Computed values

Formula	Case	Theory	Remark	Result
pristine m-ZrO2(001)	ordered monolayer of the thiol C4H10S (R-SH → RS* + H*, R = butyl, H* on a surface anion)	r²SCAN+rVV10 on rev-vdW-DF2 geometries	this kind of calculation missed its lab check	packing density with the lowest energy per molecule (out of 2.48 and 3.73) 2.48 molecules/nm²
bare Pt(111)	ordered monolayer of the carboxylic acid C9H18O2 (R-COOH → RCOO* + ½ H2, R = octyl)	rev-vdW-DF2	this kind of calculation missed its lab check	packing density with the lowest energy per molecule (out of 3.75, 4.28 and 5) 4.28 molecules/nm²
bare Ta(110)	ordered monolayer of the phosphonic acid C10H6F17O3P (R-PO(OH)2 → RPO3* + H2, R = 1H,1H,2H,2H-perfluorodecyl)	r²SCAN+rVV10 on rev-vdW-DF2 geometries	this kind of calculation missed its lab check	packing density with the lowest energy per molecule (out of 2.61, 3.26 and 3.72) 3.26 molecules/nm²
bare RuAl(110) surface	ordered monolayer of the thiol C6H6S (R-SH → RS* + ½ H2, R = phenyl)	optB88-vdW on rev-vdW-DF2 geometries	this kind of calculation missed its lab check; r2SCAN+rVV10's magnetism here may be an artefact; at one density or more, a ring has leant over, and binds through its carbons	packing density with the lowest energy per molecule (out of 3.19 and 3.99) 3.19 molecules/nm²
clean rutile TiO2 (110) surface	ordered monolayer of the sulfonic acid C8H18O3S (R-SO3H → RSO3* + H*, R = octyl, H* on a surface anion)	r²SCAN+rVV10 on rev-vdW-DF2 geometries	this kind of calculation missed its lab check; sensitive to the slab's thickness; at one density or more, not every molecule is bonded to the surface; at one density or more, protons moved, so the layer isn't quite the equation's product	packing density with the lowest energy per molecule (out of 2.61, 3.49 and 5.23) 2.61 molecules/nm²
bare TiN(100)	ordered monolayer of the phosphonic acid C6H6F9O3P (R-PO(OH)2 → RPO3H* + ½ H2, R = 1H,1H,2H,2H-perfluorohexyl)	BEEF-vdW on rev-vdW-DF2 geometries	this kind of calculation missed its lab check	packing density with the lowest energy per molecule (out of 2.8, 3.2 and 3.74) 3.74 molecules/nm²
bare AlN(10-10) surface	ordered monolayer of the alcohol C12H26O (R-OH → RO* + H*, R = dodecyl, H* on a surface anion)	r²SCAN+rVV10 on rev-vdW-DF2 geometries	this kind of calculation missed its lab check	packing density with the lowest energy per molecule (out of 2.59, 3.24 and 4.32) 4.32 molecules/nm²
bare tetragonal SrTiO3(001), TiO2-ended	ordered monolayer of the amine C18H39N (R-NH2 → RNH2*, R = octadecyl)	BEEF-vdW on rev-vdW-DF2 geometries	this kind of calculation missed its lab check	packing density with the lowest energy per molecule (out of 3.3 and 4.95) 3.30 molecules/nm²